Calculated properties

1. TiMo2GaC2 (P6_3/mmc, No. 194): HISS density of states within about 0.4 eV of the Fermi level 0.329 states/eV per atom
2. Nb4VRu (P4/mmm), Cu substituting for Ru, 1 in 4: AM05 density of states within about 0.4 eV of the Fermi level 1.049 states/eV per atom
3. PtNi6Sn (P-6m2, No. 187): v2-sregTM density of states within about 0.4 eV of the Fermi level 1.296 states/eV per atom, spin polarisation near the Fermi level -36.46 %, largest spin moment on one atom 0.354 μB
4. La6YAl (P4/mmm, No. 123), neutral Al vacancy defect, supercell of 32 atoms: r2SCAN meta-GGA density of states within about 0.4 eV of the Fermi level 1.407 states/eV per atom
5. TaPd2 (Immm, No. 71), vanadium at the Pd position, 1 out of 18: r2SCAN meta-GGA density of states within about 0.4 eV of the Fermi level 0.603 states/eV per atom, spin polarisation near the Fermi level 1.84 %, net spin moment of the cell 3.403 μB, largest spin moment on one atom 2.371 μB
6. Y3Pd8Au (Cm, No. 8), Ag at the Pd position (site 4 of 4), 1 out of 24: WC (remark: doubtful: the cells may differ in a second way, such as a distortion that only some of them made, so their differences needn't come from the stated change) density of states within about 0.4 eV of the Fermi level 0.463 states/eV per atom
7. Nb7Ir6 (R-3m, No. 166): r2SCAN meta-GGA density of states within about 0.4 eV of the Fermi level 0.808 states/eV per atom
8. SrCoSi (P4/nmm), neutral Si vacancy, 24-atom cell: r2SCAN meta-GGA density of states within about 0.4 eV of the Fermi level 0.673 states/eV per atom